Calculated properties

An isolated sheet of KOsOCl₄ [C2/m, No. 12] (1 monolayer) was studied in vdW-DF2 (remark: doubtful), where its net magnetization equals 0.00 Bohr magnetons per atom.
Within r²SCAN, PtCo8 [I4/mmm] is found to have a net magnetization of 1.68 Bohr magnetons per atom.
Within BLYP, Fe₂NiAs [I4/mmm, No. 139] is found to have a net magnetization of 1.33 Bohr magnetons per atom.
Within HSE12, CaEuPBr [P2/m, No. 10] is found to have a net magnetization of 1.75 Bohr magnetons per atom.
Ba2UMnS4O2 [I4/mmm] was studied in optB88-vdW+U, where its net magnetization equals 0.50 Bohr magnetons per atom.
NpPd₂Si₂ [I4/mmm, No. 139] was studied in MS-B86bl (remark: not the ground state), where its net magnetization equals 0.73 Bohr magnetons per atom.
Within mBEEF, DyAgPb [P6₃mc, No. 186] is found to have a net magnetization of 1.59 Bohr magnetons per atom.
A (110)-oriented surface of MnCo₃B₂ [Fmm2, No. 42] (5.4 Å thick film) was studied in r²SCAN, where its net magnetization equals 1.22 Bohr magnetons per atom.
Within HISS, a (100)-oriented surface of Fe₃N₂ [Pnma, No. 62] (8.5 Å thick film) is found to have a net magnetization of 1.58 Bohr magnetons per atom.
Mn2Pd3Ag6 [C2/m] was studied in WC, where its net magnetization equals 0.79 Bohr magnetons per atom.
The (110) surface of MnFe3CoNi [P4mm] (5.2 Å film) was studied in r²SCAN, where its net magnetization equals 2.53 Bohr magnetons per atom.
ErAgTe₂ [P4̄2₁m, No. 113] was studied in r²SCAN, where its net magnetization equals 0.75 Bohr magnetons per atom.